| crystal | space group | case | method | result |
|---|---|---|---|---|
| Ru2Ir9Co | P4/mmm, No. 123 | -2.4% (001) biaxial strain | r2SCAN | electronic density of states near the Fermi level (within about 0.4 eV) 0.865 states/eV per atom; spin polarization near the Fermi level -4.41 % |
| Cd3ZnS3Te | P3m1, No. 156 | external pressure of 1 GPa | r2SCAN0 | computed band-gap energy 1.56 eV |